{"formula": "tetragonal Ir5 Sc3 Si2", "sg": "P4/mbm", "xc": "r2SCAN", "E_f [eV/atom]": -1.0}
{"formula": "tetragonal Co7 Fe3", "sg": "P4/mmm", "case": "(110) surface", "xc": "r2SCAN", "surface energy σ [J/m^2]": 2.6}
{"formula": "Gd2MoO6", "sg": "I41/acd", "xc": "r²SCAN+U", "bulk modulus [GPa]": 120}
{"formula": "tetragonal Cd1 Cu2 Ge1 Te4", "sg": "I4̄2m", "xc": "r2SCAN", "ρ [g cm⁻³]": 5.96, "decomposition energy (negative if stable) [meV/atom]": 12, "E_coh [eV/atom]": 2.96, "lab value": "density = 6.05 g/cm³ (tetragonal)"}